Computed values

With r2SCAN meta-GGA, we obtain for a lithium interstitial defect paired with calcium at the hafnium position in monoclinic hafnium(IV) oxide (q = -1) a 2-atom average of the O net atomic charge (Bader) at 1.8 Å from the defect center of -1.33 e, a Bader charge on a single O atom at 2.0 Å from the defect centre of -1.38 e, a Bader charge on a single O atom at 2.4 Å from the defect centre of -1.35 e, a mean net Bader charge of 2 oxygen atoms located 2.9 Å from the center of the defect (algebraically lower of 2 site types there) of -1.35 e, a net Bader charge of one oxygen atom located 2.9 Å from the center of the defect, for the higher-valued of 2 kinds of site there of -1.29 e and a Bader charge on a single Hf atom at 3.0 Å from the defect centre of 2.64 e.
With r2SCAN meta-GGA, we obtain for an O atom (bonded to 1 In and 2 Ga; 3.20 Å from the defect) at an O vacancy (charge 0; the missing O was bonded to 2 In and 2 Zn; nearest metals Zn at 1.4 Å, In at 1.8 Å, Zn at 2.3 Å, In at 3.1 Å and Zn at 3.2 Å) in amorphous In-Ga-Zn oxide (In:Ga:Zn = 1:3:2) (remark: such values missed their lab check; a learned potential made the glass) a ¹⁷O QCC (C_Q) of 4.49 MHz and a quadrupole asymmetry parameter η of 0.46.
Calculations on an O-vacancy defect near the SiO2–4H-SiC(1-100) interface (a-SiO2 side, 0.4 Å from interface 1, site with 2 Si nearest neighbors) with HSE06 hybrid DFT (remark: one site in one model; its rebonding leaves an atom further out short of a bond; involves a charge that breaks a bond of the interface's own; this method missed its lab check; includes rebonding) yield a mass-weighted structural difference between the equilibrium geometries in charge states 0 and -1 of 13.0 amu^½ Å.
With HSE06 hybrid DFT, we obtain for Si on Hf's site next to interstitial H in HfSiO4 (I41/amd) (in its lowest form at each charge) (remark: not checked against measurements) a relaxation volume at charge -1, Fermi level at the top of the valence band of 9.2 Å³, a V_rel (q = -1, E_F = CBM) of 5.2 Å³, a ∂E^f/∂ε_biax, (001) plane, tensile ε > 0, q = -1, E_F = VBM of -190 meV/%, a minimum ∂E_form/∂ε over orientations, uniaxial tension along [100] with lateral relaxation, charge state -1, Fermi level at E_v of -117 meV/% and an upper limit over orientations of the formation energy vs. tensile strain slope, uniaxial stress along [100], charge -1, Fermi energy at the valence band edge of -65 meV/%.